DFT results

[PBEsol] α-cristobalite SiO2(101) with 4.9 single silanols per nm², band of the Si-O stretch of O bonded to Hf and Si (mixed with the Hf-O stretch of O bonded to Hf and Si; one mode per cell) at the reacting site before the step O-Hf(C5H5)2Cl* + H2O → O-Hf(C5H5)2(OH)* + HCl (earlier: HfCp2Cl2 binds at O-H and loses Cl as HCl), 1.6 nm² cell (remark: not checked against measurements; rough, from few k-points): IR intensity per cell summed over both in-plane directions = 3.8 km/mol